First-principles data

Task: estimate the optB86b-vdW result for AuBaIn3 (I4mm).
Answer: volume 27.7 Å³/atom